{"formula": "ZrSn2S2Se4", "sg": "P3m1, no. 156", "case": "under uniaxial strain of +2.4% in the [0001] direction, other dimensions fixed", "xc": "HSE06+D3(BJ)", "remark": "without LO-TO splitting", "ω_max(Γ) [1/cm]": 339}
{"formula": "Sr2HgO2Cl2", "sg": "C2/m, no. 12", "case": "(001) biaxial strain, ε = -1%", "xc": "GGA-PBEsol", "atomic volume [A^3/atom]": 21.3}
{"formula": "SrAu2GaSn", "sg": "Imm2, no. 44", "xc": "PBEsol+D3", "density of states within about 0.2 eV of the Fermi energy [states/eV per atom]": 0.464}
{"formula": "AlSiS3", "sg": "C2/m, no. 12", "xc": "HSE06+D3(BJ)", "atomic volume [A^3/atom]": 19.3}
{"formula": "Ba2AgO2F", "sg": "R-3m, no. 166", "xc": "GGA-PBEsol", "atomic volume [A^3/atom]": 22.0}
{"formula": "ZnNbF6", "sg": "P312, no. 149", "case": "under 15 GPa", "xc": "r²SCAN", "remark": "without LO-TO splitting", "ω_max(Γ) [1/cm]": 673}
{"formula": "MgCdZn2Se4", "sg": "R3m", "xc": "r2SCAN+D3(BJ)", "atomic volume [A^3/atom]": 24.7}
{"formula": "Sr6SSe3Te2", "sg": "C2/m, no. 12", "xc": "GGA-PBEsol", "remark": "doubtful", "CBM effective mass [m₀]": 0.36}
{"formula": "WCu3", "sg": "P63/mmc", "case": "on the lattice of WIr3", "xc": "GGA-PBEsol", "bulk resistivity at room temperature [μΩ·cm]": 73.0}
{"formula": "BaLaPd2Sb2", "sg": "P-3m1, no. 164", "xc": "HISS", "computed bandgap energy [eV]": 0.00}
{"formula": "LaPtIn3", "sg": "I4mm, no. 107", "case": "under biaxial strain of +2% in the (001) plane, other dimensions fixed", "xc": "r2SCAN+D3(BJ)-ATM+SOC", "density of states within about 0.2 eV of the Fermi energy [states/eV per atom]": 0.470, "strain energy [meV/atom]": 9.205, "average in-plane stress (σxx + σyy)/2 (tensile > 0) [GPa]": 2.863}
{"formula": "BiSbO3", "sg": "Pna2_1, no. 33", "case": "uniaxial strain ε = +1.5% along [100]", "xc": "HSE06", "computed bandgap energy [eV]": 3.40}
{"formula": "PtPdGeSi", "sg": "Pmn2_1, no. 31", "xc": "vdW-DF-C09", "density of states within about 0.2 eV of the Fermi energy [states/eV per atom]": 0.264}
{"formula": "Rb2NaP", "sg": "P63/mmc", "xc": "LDA", "remark": "without LO-TO splitting", "ω_max(Γ) [1/cm]": 181}
{"formula": "Ni2InAuSn2", "sg": "P-4m2", "case": "on the lattice of Cu2InAuSn2", "xc": "r²SCAN", "remark": "without LO-TO splitting", "ω_max(Γ) [1/cm]": 178}
{"formula": "CaMgW2O8", "sg": "I-4", "xc": "PET-OMat-S (machine-learned potential)", "remark": "doubtful: the cell and its end members may not have kept one structure", "ΔH_mix relative to CaWO4 (I41/a) and MgWO4 (I41/a) [meV/atom]": 20.81}